Computed values

DFT-PBEsol run on BaZnGa [#194], neutral vacant Zn site, 24-atom cell, from the pure elements finished: E_form = 0.82 eV
DFT-r2SCAN run on PbCd5S3Te3 [Cm], neutral Pb-on-Cd antisite (site 4 of 5), 36-atom cell, from the pure elements finished: E_form = 0.63 eV
SG4 run on TiMoAl4 [#119], neutral vacant Al site (next to 8 Al and 4 Mo), 48-atom cell, from the pure elements (remark: doubtful: it includes the strain energy of another functional's geometry) finished: E_form = 1.61 eV
r2SCAN+SOC run on NbPt6Sn [#123], neutral vacant Sn site, 32-atom cell, from the pure elements finished: E_form = 0.53 eV
PET-MAD-S 1.6 (machine-learned potential) run on ordered Ba0.5Ca0.5AuSb [#164], neutral vacant Ba site, 24-atom cell, from the pure elements finished: E_form = 3.99 eV
PET-OMAD-S (machine-learned potential) run on SrLa2AlO [#123], neutral Sr-on-Al antisite, 30-atom cell, from the pure elements finished: E_form = 2.12 eV
r2SCAN+SOC run on Ir3Rh [#123], neutral Ir-on-Rh antisite, 32-atom cell, Ir-rich finished: E_form = -0.04 eV
DFT-PBEsol run on Ca2Sc2Sb2P [#139], neutral vacant Ca site, 35-atom cell, from the pure elements finished: E_form = 1.60 eV
DFT (LDA) run on In5Bi2Te [#42], neutral vacant In site (next to 4 In and 1 Te), 32-atom cell, from the pure elements (remark: doubtful: it includes the strain energy of another functional's geometry) finished: E_form = 0.62 eV
DFT-HSE06 run on ordered Ba0.5Sr0.5Ge [#26], neutral vacant Sr site, 32-atom cell, from the pure elements (remark: doubtful: it includes the strain energy of another functional's geometry) finished: E_form = 1.93 eV
DFT-PBEsol run on Sc2HfIr9 [#123], neutral N interstitial, 24-atom cell, from the pure elements finished: E_form = 0.67 eV
AM05 run on TaNbMoRh [#216], neutral Rh-on-Nb antisite, 32-atom cell, from the pure elements (remark: doubtful: it includes the strain energy of another functional's geometry) finished: E_form = 0.32 eV
r2SCAN+D3(BJ) run on ZrTa2Pt2Se10 [#164], neutral vacant Pt site, 45-atom cell, from the pure elements finished: E_form = 3.53 eV
DFT (LDA) run on ordered Ga0.375Al0.625As [#25], neutral Ga-on-Al antisite (site 2 of 4), 64-atom cell, from the pure elements (remark: doubtful: it includes the strain energy of another functional's geometry) finished: E_form = 0.36 eV
MACE-MPA-0 (machine-learned potential) run on LaHfNbN3 [P21/m], neutral La vacancy, 24-atom cell, from the pure elements finished: E_form = 3.63 eV
rMS-RPBEl run on Al2S2Se [#109], neutral vacant Se site, 40-atom cell, from the pure elements (remark: doubtful: it includes the strain energy of another functional's geometry) finished: E_form = 2.79 eV